Calculated properties

r²SCAN gives the Nb-Fe-Ga compound Nb<sub>2</sub>Fe<sub>3</sub>Ga in P6<sub>3</sub>/mmc, #194 a Re(ε) at 633 nm of 0.31 and an imaginary part of the dielectric constant at a wavelength of 633 nm of 26.
r²SCAN gives the Ca-Mg-Ag compound Ca<sub>2</sub>MgAg<sub>3</sub> in P6<sub>3</sub>/mmc, #194 a Re(ε) at 633 nm of -15 and an imaginary part of the dielectric constant at a wavelength of 633 nm of 5.7.
r²SCAN gives the Rh-Ir-Pd compound RhIrPd<sub>2</sub> in R3m, #160 a Re(ε) at 633 nm of -21 and an imaginary part of the dielectric constant at a wavelength of 633 nm of 30.
r²SCAN predicts that NdRh2Si2 in I4/mmm has a Re(ε) at 633 nm of -2.4 and an imaginary part of the dielectric constant at a wavelength of 633 nm of 16.
r²SCAN predicts that SrRhGa3 in P63/mmc has a Re(ε) at 633 nm of -7.2 and an imaginary part of the dielectric constant at a wavelength of 633 nm of 16.
r²SCAN predicts that the La-Y-Al compound LaYAl<sub>2</sub> in Fm-3m, #225 has a Re(ε) at 633 nm of -5.9 and an imaginary part of the dielectric constant at a wavelength of 633 nm of 29.
r²SCAN predicts that CuGa<sub>5</sub>O<sub>8</sub> (copper gallium oxide) in F-43m, #216 has a Re(ε) at 633 nm of 3.5 and an imaginary part of the dielectric constant at a wavelength of 633 nm of 0.20.
r²SCAN gives Ca2RhAu3Ga4 in P-4m2 a Re(ε) at 633 nm of -12 and an imaginary part of the dielectric constant at a wavelength of 633 nm of 18.